Calculated properties

Crystal  Symmetry  Case  Method  Remark  Result
Heusler TiCo<sub>2</sub>Sn  Fm-3m, No. 225  at 1.5 GPa  LAK  doubtful: the average over energy may be far from the value at the Fermi level itself, and can even change the other way  spin polarisation of the electronic states near the Fermi level 98.06 %
ZnCdSeTe  Pmm2, No. 25  +1% uniaxial strain along [010]  PBEsol  -  atomic volume 27.9 Å3/atom
nickel silver oxide NiAg<sub>2</sub>O<sub>4</sub>  I4<sub>1</sub>/a, No. 88  on the lattice of NiCu2O4  PBE  -  theoretical E<sub>g</sub> 0.00 eV
gallium niobium sulfide GaNbS<sub>4</sub>  P2/m, No. 10  -  PBE+D3(BJ)  -  minimum distance from Ga to its nearest neighbors 2.387 Å; longest Ga–neighbour distance in the first coordination sphere 2.648 Å
intermetallic EuAl<sub>4</sub>  I4/mmm, No. 139  -  rev-vdW-DF2+U  -  atomic volume 21.4 Å3/atom
In<sub>3</sub>GaTe<sub>2</sub>Se<sub>2</sub>  P3m1, No. 156  -  PET-OMAD-S+D3(BJ) (machine-learned potential)  without LO-TO splitting  top zone-centre optical mode 252 cm-1
InB<sub>5</sub>As<sub>6</sub>  Amm2, No. 38  at 6 GPa  LDA  -  theoretical E<sub>g</sub> 0.00 eV
boron phosphate  I222, No. 23  -  rSCAN  -  theoretical minimum direct band gap 6.921 eV
Li2O  Fm-3m  -  r²SCAN  -  lowest zone-centre optic mode frequency (negative when imaginary) 462.9 cm-1
W<sub>4</sub>Se<sub>7</sub>Te  Cm, No. 8  -0.8% uniaxial strain along [010]  GFN1-xTB (tight binding)  -  strain energy per atom 0.718 meV/atom; uniaxial stress σ (positive in tension) -1.519 GPa
vacancy-ordered double perovskite Cs2PbCl6  Fm-3m  +2.25% uniaxial strain along [111]  RPBE  -  CBM effective mass 0.70 m_0
AgCrZrS4  P2/m  -  SevenNet-l3i5 (machine-learned potential)  -  ΔH<sub>f</sub> -0.90 eV per atom